Computed values

We ran a mean-field microkinetic model on rev-vdW-DF2 (worse than guessing on published processes) on molybdenum deposition on the (110) face of molybdenum via thermal ALD half-cycles of Mo(N(CH3)2)4 and O3 (doses: 10 Pa for 2 s then 100 Pa for 10 s, with 5 s purges) (remark: this model missed its lab check; the model has no sink for the precursor's carbon, so any that stays limits growth; saturation is unsure, as dense layers rebuild the surface; no growth of Mo, with solid MoO2 favoured; that may be false, as this functional puts deposition too far uphill) and found that its net per-cycle Mo growth at 100 °C is 0.00 atoms/nm², its net per-cycle Mo growth at 200 °C is 0.00 atoms/nm², its net per-cycle Mo growth at 300 °C is 0.00 atoms/nm² and its net per-cycle Mo growth at 400 °C is 0.15 atoms/nm².